Compound	Symmetry	Case	Functional	Remark	Maximum magnetic moment per atomic site [μ_B]	Algebraically smallest magnetic moment on any atom (largest moment defined as positive) [μ_B]	Signed sum of atomic magnetic moments in the 10-atom cell [μ_B]
OsSi (osmium silicide)	Pm-3m, cubic	free-standing wire, 0.56 nm across and running along [111],, 10 atoms per repeat, as Os5Si5	r2SCAN	partly reconstructed from the ideal cut; magnetic here, unlike the bulk, perhaps spuriously; its moments gain little, and may vanish with more k-points	0.81	-0.09	2.00